We ran ωB97X-D3(BJ) on the activated complex through which HI oxidatively adds to RuCl4 in the gas phase to yield RuHCl4I (triplet path) (remark: spin-contaminated) and found that its breaking iodine–hydrogen bond distance is 2.51 Å, its MBO(I–H) for the breaking bond is 0.06, its distance between the Ru and I atoms of the bond being made is 3.23 Å, its Mayer bond order of the developing ruthenium–iodine bond is 0.30, its distance between the Ru and H atoms of the bond being made is 1.56 Å and its Mayer bond order of the developing ruthenium–hydrogen bond is 0.81.

When the reactant complex of the gas-phase ligand exchange TaH3Cp2 + AlCl3 → TaH2Cp2Cl + AlHCl2 (in the singlet electronic state) is calculated with r²SCAN-D4//ωB97X-D3(BJ) (remark: not checked against measurements), the enthalpy minus the summed enthalpies of the isolated reactants, all at 298 K is -125.7 kJ/mol.

We ran rev-vdW-DF2 on the reaction Al(dmap)Cl2* → Al(dmap)Cl* + Cl* on Al-terminated NiAl(100) (dmap: 1-dimethylamino-2-propoxide) (remark: this method puts whole depositions too far uphill) and found that its reaction energy with each species adsorbed separately is -0.16 eV.

When the mean spectrum of 8 random O atoms in amorphous oxide of In and Zn in the atomic ratio 1:5 (pristine structure from quench run 1, 1 eV line broadening, absolute energy scale set by the measured peak of ZnO) is calculated with r²SCAN with half a core hole (remark: such values missed their lab check; a learned potential made the glass), the O K-edge absorption onset at a cross section of 0.25 Mb is 531.75 eV, the O K-edge XAS intensity-weighted average energy (IWAE, 528–548 eV) is 538.74 eV and the O K-edge absorption peak energy (single peak) is 536.5 eV.

When a pair made of antisite boron on the nitrogen sublattice and a magnesium atom occupying a boron lattice site in h-BN (at the measured lattice, charge 0, spin 1/2, about C1 symmetry, nucleus: B with 2 N at 1.42 to 1.47 Å and 1 B at 1.61 Å, 1.61 Å from the atom with the most spin, mean of 2 alike) is calculated with HSE (remark: in a test radical the isotropic part was over 25% off the all-electron value), the a$_{iso}$(¹¹B) is -22.5 MHz and the axial part b of the boron-11 hyperfine tensor (where A∥ = a + 2b) is 3.41 MHz.

We ran HISS on a ruthenium atom occupying a zinc lattice site in ZnO (M$_{tot}$ = 1 μ_B at q = +3, M$_{tot}$ = 0 μ_B at q = +2) (remark: this method missed its lab check) and found that its (2+/3+) level relative to the valence band maximum is 0.47 eV and its (2+/3+) level's depth below the conduction band minimum is 2.99 eV.

When a pair made of a calcium atom occupying a gallium lattice site and a silicon atom occupying a gallium lattice site in GaN (charge 0, C1 symmetry, local vibrational mode: the 3rd highest of 9, mainly a stretch of N-Si) is calculated with r²SCAN (remark: may lie within the host's longitudinal optical band), the harmonic vibrational frequency shift on substituting ³⁰Si for the defect's ²⁸Si is -3.3 1/cm and the harmonic wavenumber shift Δν for ¹⁵N-for-¹⁴N substitution at one nitrogen atom 1.79 Å from the defect's silicon is -11.1 1/cm.

We ran r²SCAN on interstitial F at the Frank partial of vacancy type in Si [Fd-3m] (Burgers vector 1/3⟨111⟩, line along ⟨110⟩, fault plane (111), core structure: 5/7 ring, with every atom fourfold, one defect per 15.4 Å of line) (remark: not checked against measurements) and found that its core-site defect level (+1/0) above bulk E$_{v}$ is 0.50 eV and its charge transition level ε(+1/-1) in the bulk, relative to the VBM is 0.56 eV.

We ran r²SCAN+rVV10 on rescaled r²SCAN geometries on one Ar atom captured by the Al monovacancy in TiAl [P4/mmm, No. 123] (Ar coordination: 4 Ti + 4 Al) (remark: not checked against measurements; run without spin, though r2SCAN would give the crystal moments) and found that its binding energy of interstitial argon to the vacancy excluding ZPE (positive for attraction) is 4.69 eV and its trapping energy of interstitial argon at the vacancy (positive if trapping is favourable, including r2SCAN zero-point energy) is 4.71 eV.

When a vacant O site near the interface between SiO$_{2}$ and relaxed Si$_{0.25}$Ge$_{0.75}$(001) (layer: amorphous SiO$_{2}$, distance from interface 1: 4.0 Å, bonded atoms: 2 Si) is calculated with HISS (remark: one site in one model; one charge is only metastable; the same calculation in HSE06 missed its lab check), the thermodynamic charge transition level ε(+1/0) referenced to the Si$_{0.25}$Ge$_{0.75}$ valence band maximum is -2.61 eV.

We ran r²SCAN molecular dynamics on the recoil ejection of GeF from the surface of pristine Ge(100) in the p(2×2) buckled-dimer reconstruction after an uptake of 1.6 HF nm⁻² (1.28 nm² cell, 0 K, initial velocity along the outward normal given to the whole GeF unit, which is anchored by 3 Ge-Ge bonds and whose Ge sits 1.68 Å below the top atom) (remark: not checked against measurements) and found that its residual outward E$_{trans}$ of escaped GeF (est., E$_{recoil}$ = 6.676 eV) is 0.35 eV and its residual outward E$_{trans}$ of escaped GeF (est., E$_{recoil}$ = 7.231 eV) is 0.97 eV.

When the reactant complex of the gas-phase ligand exchange Zr(N(CH3)2)4 + Al(CH3)3 → Zr(N(CH3)2)3(CH3) + Al(N(CH3)2)(CH3)2 (in the singlet electronic state) is calculated with PW6B95-D3(BJ)//ωB97X-D3(BJ) (remark: not checked against measurements), the enthalpy minus the summed enthalpies of the isolated reactants, all at 298 K is -137.1 kJ/mol.

When an uncharged 180° domain wall in an SnS-type monolayer of Sn2STe (Sn and S above, Sn and Te below) (domain period of 6 cells (two walls), walls started on rows of upper-side metal atoms) is calculated with GGA-PBEsol (remark: not checked against measurements; the wall may be at a saddle, and functionals differ widely), the domain-wall energy per unit length (negative when stripes are favoured) is 29.74 meV/Å and the peak polar displacement between the walls normalised to that of the uniformly polarised layer is 1.04.

When a single Pb adatom on clean α-Al$_{2}$O$_{3}$(0001) is calculated with HSE06+D3(BJ)//r²SCAN+rVV10 (remark: the same calculation in r2SCAN+rVV10 missed its lab check on metal adatoms), the atomic adsorption energy with respect to the isolated atom (negative means binding) is -1.698 eV.

When the Ge(GeH$_{3}$)(OH)$_{2}$-GeH$_{3}$ + F⁻ reaction in water (Ge-Ge cleavage, Ge cluster model) (plus 2 explicit H2O, etchant conc. 1 M, proceeding associatively) is calculated with ωB97M-V/SMD//B3LYP-D4 (remark: this method missed its lab check; ωB97M-V's barriers for Ge and SiGe are far above those from measured etch rates), the overall free-energy barrier ΔG‡ (25 °C, largest climb from the reactants or any earlier minimum) is 106.6 kJ/mol, the log10 of the Eyring rate constant per bond (s⁻¹) at 25 °C and 1 M etchant is -5.9 and the log_10 of the per-bond second-order Eyring rate constant (M⁻¹ s⁻¹) at 25 °C in the dilute limit is -5.9.

We ran RPBE//rev-vdW-DF2 on HI* → H* + I* on CH$_{2}$CHCH$_{2}$-precovered Ir(111) (2.9 CH$_{2}$CHCH$_{2}$/nm²) (lateral cell area: 1.03 nm²) (remark: an adsorbed state may be short-lived; no saddle, as the path falls straight to the products) and found that its ΔE$_{max}$ of the proposed path vs. adsorbed reactant is 0.26 eV.